Calculated properties

Crystal  Space group  Case  Method  Remark  Result
diamond-cubic germanium  -  Pt at a substitutional site, in its lowest form at each charge  r²SCAN  -  relaxation volume for q = +1, EF at the VBM -0.2 Å^3; relaxation volume ΔV_rel of the +1 charge state, Fermi energy at the conduction band edge 7.3 Å^3; lowest (most negative or least positive) strain derivative of the formation energy among defect orientations, (001) biaxial tension, charge state +1, Fermi level at the valence band maximum -33 meV/%; maximum dE_f/dε over defect orientations for biaxial tensile strain in the (001) plane, q = +1, EF at the VBM 45 meV/%; dE_f/dε for uniaxial stress ∥ [110] (ε > 0 in tension, q = +1, EF = E_VBM, min. over orientations) -49 meV/%; max ∂E_form/∂ε for [110] uniaxial stress, tension positive, maximum taken over orientations, charge state q = +1, εF = VBM 22 meV/%
monoclinic hafnium dioxide  P2_1/c, monoclinic  Nb replacing Hf next to interstitial O, in its lowest form at each charge  DD-r2SCAN  not checked against measurements  relaxation volume for q = -1, EF at the VBM -1.2 Å^3; relaxation volume ΔV_rel of the -1 charge state, Fermi energy at the conduction band edge -2.5 Å^3; dΔE_f/dε for (001) in-plane biaxial strain (positive in tension), q = -1, εF = 0 at the VBM 114 meV/%; strain derivative of the defect formation energy under uniaxial tension along [100], charge state -1, Fermi level at the VBM 46 meV/%
4H-SiC  P63mc  Be on Si's site next to Be on Si's site, in its lowest form at each charge  r²SCAN  the pair may not be bound; not checked against measurements  relaxation volume for q = -2, EF at the VBM -0.8 Å^3; relaxation volume ΔV_rel of the -2 charge state, Fermi energy at the conduction band edge -1.5 Å^3; dΔE_f/dε for (001) in-plane biaxial strain (positive in tension), q = -2, εF = 0 at the VBM 126 meV/%; dE_f/dε for uniaxial stress ∥ [100] (ε > 0 in tension, q = -2, EF = E_VBM, min. over orientations) 17 meV/%; max ∂E_form/∂ε for [100] uniaxial stress, tension positive, maximum taken over orientations, charge state q = -2, εF = VBM 110 meV/%
beta-gallia  -  Fe replacing Ga next to a H interstitial, in its lowest form at each charge  DD-r2SCAN  the pair may not be bound; not checked against measurements  relaxation volume for q = +2, EF at the VBM 2.5 Å^3; relaxation volume ΔV_rel of the +2 charge state, Fermi energy at the conduction band edge 16.9 Å^3
bixbyite indium sesquioxide  Ia-3, cubic  Ag replacing In, in its lowest form at each charge  r²SCAN  not checked against measurements  relaxation volume for q = -1, EF at the VBM 3.8 Å^3; relaxation volume ΔV_rel of the -1 charge state, Fermi energy at the conduction band edge -1.6 Å^3
hexagonal titanium  P6_3/mmc, hexagonal  He_i diffusion, at the highest saddle for diffusion in three dimensions, He next to 4 Ti  r²SCAN  rough, from a coarse k-mesh  V_rel 8.7 Å^3
cubic carbon  Fd-3m, cubic  N at a substitutional site next to Sn at a substitutional site, in its lowest form at each charge  DD-r2SCAN  -  relaxation volume for q = -1, EF at the VBM 18.5 Å^3; relaxation volume ΔV_rel of the -1 charge state, Fermi energy at the conduction band edge 17.6 Å^3; lowest (most negative or least positive) strain derivative of the formation energy among defect orientations, (001) biaxial tension, charge state -1, Fermi level at the valence band maximum -1121 meV/%; maximum dE_f/dε over defect orientations for biaxial tensile strain in the (001) plane, q = -1, EF at the VBM -654 meV/%; dE_f/dε for uniaxial stress ∥ [110] (ε > 0 in tension, q = -1, EF = E_VBM, min. over orientations) -661 meV/%; max ∂E_form/∂ε for [110] uniaxial stress, tension positive, maximum taken over orientations, charge state q = -1, εF = VBM -240 meV/%
zinc-blende GaP  F-43m  Tc on Ga's site, in its lowest form at each charge  HSE  not checked against measurements  relaxation volume for q = -1, EF at the VBM -2.6 Å^3; relaxation volume ΔV_rel of the -1 charge state, Fermi energy at the conduction band edge 0.6 Å^3; dΔE_f/dε for (001) in-plane biaxial strain (positive in tension), q = -1, εF = 0 at the VBM 16 meV/%; dE_f/dε for uniaxial stress ∥ [110] (ε > 0 in tension, q = -1, EF = E_VBM, min. over orientations) -8 meV/%; max ∂E_form/∂ε for [110] uniaxial stress, tension positive, maximum taken over orientations, charge state q = -1, εF = VBM 24 meV/%